Formula  Space group  experiment  Functional  Remark  ΔHf [eV/atom]
tetragonal ZnTl2SnSb4  #121  -  r²SCAN+SOC  -  0.0
CrB-type YSi  -  formation enthalpy = -135 kJ/mol (298 K)  DFT-PBEsol  -  -0.9
monoclinic Na2AcYTe2S2  #10  -  rVV10  doubtful: it includes the strain energy of another functional's geometry  -1.6
tetragonal W3TiCN3  #99  -  DFT-PBEsol  -  -0.5